Computed values

Calculations on Al$_{3}$CuGe$_{2}$Y$_{3}$ in #189 with r2SCAN meta-GGA yield a ⟨ε$_{2}$^inter⟩ (800–2500 nm) of 22.

Calculations on Hf$_{4}$N$_{6}$Zr in #63 with r2SCAN meta-GGA yield a ⟨ε$_{2}$^inter⟩ (800–2500 nm) of 16.

With r2SCAN meta-GGA, we obtain for AsCaZr in #139 a ⟨ε$_{2}$^inter⟩ (800–2500 nm) of 16.

Calculations on La2RhPd in C2/m with r2SCAN meta-GGA yield a ⟨ε$_{2}$^inter⟩ (800–2500 nm) of 21.

Calculations on Ti5GaSb3 in P63/mcm with r2SCAN meta-GGA yield a ⟨ε$_{2}$^inter⟩ (800–2500 nm) of 43.

Calculations on Hf5Ru6In in Immm with r2SCAN meta-GGA yield a ⟨ε$_{2}$^inter⟩ (800–2500 nm) of 20.

With r²SCAN+rVV10, we obtain for Bi2In2Te5 in P-3m1 a ⟨ε$_{2}$^inter⟩ (800–2500 nm) of 29.

Calculations on Au$_{6}$GaMg in #123 with r2SCAN meta-GGA yield a ⟨ε$_{2}$^inter⟩ (800–2500 nm) of 28.

With r2SCAN meta-GGA, we obtain for P$_{5}$TeY$_{6}$ in #12 a ⟨ε$_{2}$^inter⟩ (800–2500 nm) of 0.25.

Calculations on AuCu$_{2}$Pd in #123 with r2SCAN meta-GGA yield a ⟨ε$_{2}$^inter⟩ (800–2500 nm) of 23.

Calculations on La4Cu2Sn5 in C2/m with r2SCAN meta-GGA yield a ⟨ε$_{2}$^inter⟩ (800–2500 nm) of 32.

With r2SCAN meta-GGA, we obtain for Rh5Ga2P in Pbam a ⟨ε$_{2}$^inter⟩ (800–2500 nm) of 40.

With r2SCAN meta-GGA, we obtain for orthorhombic yttrium barium copper oxide a ⟨ε$_{2}$^inter⟩ (800–2500 nm) of 6.7.

With r2SCAN meta-GGA, we obtain for Al$_{2}$GaPd$_{8}$ in #12 a ⟨ε$_{2}$^inter⟩ (800–2500 nm) of 33.

Calculations on NiO$_{3}$Pr in #167 with r²SCAN+U yield a ⟨ε$_{2}$^inter⟩ (800–2500 nm) of 6.1.

Calculations on NiIrSi2 in Pmc21 with r2SCAN meta-GGA yield a ⟨ε$_{2}$^inter⟩ (800–2500 nm) of 13.